Crystal & Symmetry & System & Theory & Remark & Result \\
\hline
LiMnO4P & Pnma, #62 & - & r2SCAN+U & - & formation energy from the elements -2.53 eV/atom \\
O4STi & P2_1/c, #14 & - & r2SCAN+U+rVV10 & - & formation energy from the elements -2.21 eV/atom \\
Al2HfNd & P2_1/m, #11 & - & r²SCAN & 4f moments left out & magnetization M 0.00 Bohr magnetons per atom \\
BaF2HMnO2PSm2 & R3m, #160 & (11-20) face & r²SCAN & - & surface energy per unit area 0.81 J m-2 \\